First-principles data

ZrCo₂Ge₂ (I4/mmm) (+0.8% biaxial strain in the (110) plane) was studied in HSE06, where its lowest optical phonon at the zone centre (negative if imaginary) equals 138.7 cm⁻¹. PbSi₅ (C2/m) was studied in LMBJ (remark: doubtful), where its mean electron mass equals 0.24 electron masses.